Calculations on C2 Mg1 (No. 136) with hybrid DFT (HSE06) yield a lattice parameter a of 3.928 Å, a unit-cell parameter c of 4.948 Å, a ρ_calc of 2.102 g/cc, an average distance from each atom to its closest neighbor of 1.547 Å and a shortest interatomic distance of 1.242 Å. In the lab, C2 Mg1 (P42/mnm) shows a = 3.92, c = 5.02 Å (tetragonal) and a density of 2.1 g/cm³ (tetragonal). Calculations on substitutional Pb on the Ga site (PbGa) (site 3 of 3) in ordered Ga0.5Al0.5P (No. 5) (1 out of 9) with DFT (r2SCAN) yield a lattice parameter a of 5.507 Å, a b-axis lattice constant of 16.51 Å, a unit-cell parameter c of 5.517 Å, a mean dopant-site bond length (CN = 4) of 2.652 Å and a volume change per atom of 2.373 %. Calculations on substitutional P on the As site (PAs) in a sheet of As1 Sn1 (1 out of 18) with hybrid DFT (HSE06) yield a lattice parameter a of 4.033 Å, a z_max − z_min of the atomic positions of 5.297 Å, a mean dopant-site bond length (CN = 3) of 2.542 Å and a per-atom area change ΔA/A0 of -0.374 %. With DFT (r2SCAN), we obtain for Al4 N2 P1 Sb1 (No. 38) a lattice parameter a of 3.421 Å, a b-axis lattice constant of 7.221 Å, a unit-cell parameter c of 10.45 Å, a ρ_calc of 3.716 g/cc, an average distance from each atom to its closest neighbor of 2.084 Å and an average distance d_avg from Al to the 2 nearest atoms of 1.981 Å. With DFT (r2SCAN), we obtain for substitutional Mo on the Si site (MoSi) in Si2 Ti1 (No. 153) (1 out of 18) a lattice parameter a of 4.719 Å, a unit-cell parameter c of 6.598 Å, a mean dopant-site bond length (CN = 10) of 2.695 Å and a volume change per atom of 1.069 %. Calculations on substitutional Mo on the Bi site (MoBi) in Bi1 Cu3 S4 (No. 31) (1 out of 4) with DFT (r2SCAN) yield a lattice parameter a of 7.537 Å, a b-axis lattice constant of 6.539 Å, a unit-cell parameter c of 6.359 Å, a mean dopant-site bond length (CN = 4) of 2.298 Å and a volume change per atom of -2.856 %. Calculations on Ti substituting for Ga in Heusler Co2MnGa (Fm-3m) (1 in 8) with DFT (PBEsol) yield a lattice parameter a of 5.646 Å, a mean dopant-site bond length (CN = 8) of 2.427 Å and a volume change per atom of 0.724 %. Calculations on Cl substituting for Te (next to 1 Cd and 3 Hg) in Cd3Hg2SeTe4 (R3m) (1 in 16) with DFT (r2SCAN) yield a lattice parameter a of 4.591 Å, a unit-cell parameter c of 56.17 Å, a mean dopant-site bond length (CN = 4) of 2.964 Å and a volume change per atom of 0.451 %. With r2SCAN+D3(BJ), we obtain for substitutional As on the S site (AsS) (site 3 of 5) in ordered Zr0.2Ti0.8S2 (No. 164) (1 out of 30) a lattice parameter a of 3.469 Å, a unit-cell parameter c of 28.31 Å, a mean dopant-site bond length (CN = 3) of 2.557 Å and a volume change per atom of -0.666 %. Calculations on Co2 Fe11 Ni2 Pt1 (No. 47) (far configuration) with DFT (PBEsol) yield a lattice parameter a of 5.633 Å, a b-axis lattice constant of 5.759 Å, a unit-cell parameter c of 5.644 Å and a minimum distance between the two nickel atoms of 4.918 Å. Calculations on substitutional Ge on the Ga site (GeGa) (site 4 of 4) in ordered GaSe0.25S0.75 (No. 187) (1 out of 24) with r2SCAN+D3(BJ) yield a lattice parameter a of 3.633 Å, a unit-cell parameter c of 31.33 Å, a mean dopant-site bond length (CN = 4) of 2.453 Å and a volume change per atom of 0.412 %. With r2SCAN+rVV10, we obtain for substitutional Sb on the Mo site (SbMo) in Mo1 S3 Se5 W3 (No. 6) (1 out of 4) a lattice parameter a of 5.703 Å, a b-axis lattice constant of 3.292 Å, a unit-cell parameter c of 12.90 Å, a mean dopant-site bond length (CN = 6) of 2.624 Å and a volume change per atom of 1.959 %. Calculations on Ga3 Rh1 Ti2 (No. 194) with DFT (r2SCAN) yield a lattice parameter a of 4.301 Å and a unit-cell parameter c of 11.41 Å. Calculations on substitutional Sn on the Zr site (SnZr) in 1T-ZrTe2 (No. 164) (1 out of 9) with r2SCAN+rVV10 yield a lattice parameter a of 4.020 Å, a unit-cell parameter c of 6.731 Å, a mean dopant-site bond length (CN = 6) of 2.966 Å and a volume change per atom of 1.639 %. Calculations on substitutional In on the Au site (InAu) (14-fold site) in Au8 Ba1 Cu4 (No. 12) (1 out of 16) with DFT (PBEsol) yield a lattice parameter a of 10.58 Å, a b-axis lattice constant of 9.158 Å, a unit-cell parameter c of 5.277 Å, a mean dopant-site bond length (CN = 14) of 3.009 Å and a volume change per atom of 0.970 %. With DFT (r2SCAN), we obtain for P substituting for Se (site 2 of 2) in Pb3S2Se (Cm) (1 in 6) a lattice parameter a of 16.79 Å, a b-axis lattice constant of 4.145 Å, a unit-cell parameter c of 10.44 Å, a mean dopant-site bond length (CN = 6) of 2.955 Å and a volume change per atom of -2.411 %.